Simulation summary

crystal, space group, method, result
SrAl2TiO6, I-42m, DFT (r2SCAN), atomic volume 9.9 Å3/atom
KMgLaH6, P3m1, hybrid DFT (HSE06), computed lowest direct band-gap energy E_dir 3.835 eV